Computed values

formula, space group, case, theory, remark, result
"O-covered Mo(110) (0.50 ML, threefold sites, 2×1)", -, "F atom (bonded to 2 Mo of the surface; one of 2 alike) of reacted SF6 (split into F3S (on O) and 3 × F (on Mo)), coverage 0.89 per nm²", r2SCAN on r2SCAN+rVV10 geometries, other products may be lower, "atoms-in-molecules (AIM) charge on F in the ground state -0.69 e; final-state Bader charge of F, including the core-hole charge -0.04 e; Bader electrons gained by the adsorbate upon core-hole creation (overestimates the charge transfer) 0.39; initial-state F 1s CLS range over like atoms (max − min) 0.19 eV"
HZO (HfZrO₄), Pc, "F-H pair (F_O–Hᵢ), polar orthorhombic phase, Hf and Zr in alternate (001) planes, charge -2, on the O site with 2 Zr at 2.04 to 2.16 Å and 1 Hf at 2.13 Å, atom: F with 1 Hf at 2.18 Å, 2 Zr at 2.24 to 2.33 Å and 5 O at 2.52 to 2.72 Å, part of the defect", DFT (r2SCAN), -, QTAIM atomic charge of F in the ground state -0.82 e
gallium nitride (GaN), -, "F-Mg pair (F_N–Mg_Ga), charge +1, atom: F with 1 Mg at 2.05 Å and 3 Ga at 2.19 to 2.28 Å, part of the defect", DFT (r2SCAN), -, QTAIM atomic charge of F in the ground state -0.85 e
"amorphous Si2N2O with 1.7 NH2, 3.4 OH and 3.4 NH per nm²", -, "F atom (in C5HF6O2, which has no bond to the surface; bonded to C; one of 6 alike) of reacted hexafluoroacetylacetone (enol) (split into C5HF6O2 (with no bond to the surface) and H (on N)), coverage 0.85 per nm²", r2SCAN on r2SCAN+rVV10 geometries, "one small patch, and a learned potential made the glass; the surface is metastable, as it has a lower form; other products may be lower", "atoms-in-molecules (AIM) charge on F in the ground state -0.67 e; final-state Bader charge of F, including the core-hole charge 0.07 e; Bader electrons gained by the adsorbate upon core-hole creation (overestimates the charge transfer) 0.06; initial-state F 1s CLS range over like atoms (max − min) 0.36 eV"
"fluorinated monoclinic HfO2(-111), with 18.3 F per nm²", -, "surface F atom (bonded to 2 Hf; 0.1 Å above the adsorbate-free surface's top heavy atom; one of 2 alike) beside reacted F2 (split into 2 × F (on Hf)), coverage 0.76 per nm²", r2SCAN on r2SCAN+rVV10 geometries, "the surface is metastable, as it has a lower form; other products may be lower", "atoms-in-molecules (AIM) charge on F in the ground state -0.73 e; final-state Bader charge of F, including the core-hole charge 0.02 e; initial-state F 1s CLS range over like atoms (max − min) 0.22 eV"
"TaN(100) (cubic, clean, distorted)", -, "F atom (bonded to Ta of the surface; F-surface Ta 1.91 Å; one of 3 alike) of reacted hexafluorobutadiene (split into C4F2 (on N and Ta) and 4 × F (on Ta)), coverage 0.65 per nm²", r2SCAN on r2SCAN+rVV10 geometries, "the thin slab distorts; the surface is metastable, as it has a lower form; other products may be lower", "atoms-in-molecules (AIM) charge on F in the ground state -0.69 e; final-state Bader charge of F, including the core-hole charge 0.00 e; Bader electrons gained by the adsorbate upon core-hole creation (overestimates the charge transfer) 0.44; initial-state F 1s CLS range over like atoms (max − min) 0.06 eV"
H_fcc/Ru(0001) at θ_H = 1, -, "F atom (bonded to 3 Ru of the surface; accepting an H bond from F) of reacted F2 (split into HF (with H from the slab, with no bond to the surface) and F (on Ru)), coverage 0.99 per nm²", r2SCAN on r2SCAN+rVV10 geometries, other products may be lower, "atoms-in-molecules (AIM) charge on F in the ground state -0.69 e; final-state Bader charge of F, including the core-hole charge -0.07 e; Bader electrons gained by the adsorbate upon core-hole creation (overestimates the charge transfer) 0.36"
amorphous Si3N4 with 4.3 NH2 and 4.3 NH per nm², -, "F atom (in F3Si; bonded to Si; one of 3 alike) of reacted SiF4 (split into F3Si (on N) and F (on Si)), coverage 0.86 per nm²", r2SCAN on r2SCAN+rVV10 geometries, "one small patch, and a learned potential made the glass; the surface is metastable, as it has a lower form; other products may be lower", "atoms-in-molecules (AIM) charge on F in the ground state -0.85 e; final-state Bader charge of F, including the core-hole charge -0.02 e; Bader electrons gained by the adsorbate upon core-hole creation (overestimates the charge transfer) 0.15; initial-state F 1s CLS range over like atoms (max − min) 0.17 eV"